Calculated properties

## amorphous Si65Ta35 oxynitride with 23% N
a learned potential results
density: 4.282 g/cm³
number density: 68.014 atoms/nm³
mean coordination of the cations: 4.359

## amorphous titanium niobium germanium oxide (Nb/(Ti+Nb+Ge) = 0.38, Ge/(Ti+Nb+Ge) = 0.19)
r²SCAN+rVV10 results
remark: a learned potential made the glass
density: 4.156 g/cm³
Young's modulus: 82.612 GPa
mean coordination of the cations: 5.280
mean bond length: 1.916 Å
formation energy: -2.811 eV/atom